{"formula": "monoclinic hafnium oxide", "case": "+3% uniaxial strain along [100]", "xc": "PBE", "remark": "doubtful", "shortest center-to-vertex distance in the O coordination polyhedron [angstrom]": 2.073}
{"formula": "Ti₂Ga", "sg": "No. 194", "xc": "PET-OMat-S (machine-learned potential)", "remark": "without LO-TO splitting", "highest Γ-point phonon frequency [cm^-1]": 288}
{"formula": "In4TeSe2S", "sg": "P3m1", "xc": "PET-MAD-S 1.6+D3(BJ) (machine-learned potential)", "Hill shear modulus [GPa]": 15.63, "isotropic Young's modulus in the Voigt–Reuss–Hill (VRH) scheme [GPa]": 39.69, "elastic stiffness coefficient c11 [GPa]": 66.50, "elastic stiffness coefficient c12 [GPa]": 23.42, "elastic stiffness coefficient c13 [GPa]": 13.92, "elastic stiffness coefficient c33 [GPa]": 37.01}
{"formula": "CrOBr (chromium oxybromide)", "case": "nanosheet, on the lattice of CrOCl", "xc": "r2SCAN", "average electron effective mass [m₀]": 1.16}